Simulation summary

[HSE06 on r2SCAN geometries] amorphous In-Ga-Zn oxide (In:Ga:Zn = 5:1:3), O atom (bonded to 2 In and 1 Ga; 2.55 Å from the defect) at an O vacancy (charge +2; the missing O was bonded to 1 In, 1 Ga and 1 Zn; nearest metals Ga at 1.8 Å, Zn at 2.1 Å, In at 2.4 Å, Zn at 3.3 Å and In at 3.4 Å) (remark: such values missed their lab check; a learned potential made the glass): quadrupole coupling C_Q of ¹⁷O = 5.72 MHz
[r2SCAN on HSE06 geometries] diamond (carbon), substitutional palladium dopant, charge 0, spin 1, about C3v symmetry, nucleus: Pd with 7 C at 1.85 to 2.50 Å, part of the defect and with the most spin (remark: transition-metal guests' couplings missed their lab check; the orbital term is left out, and may be large): axial ¹⁰⁵Pd hyperfine coupling b (A∥ = a + 2b) = 28.0 MHz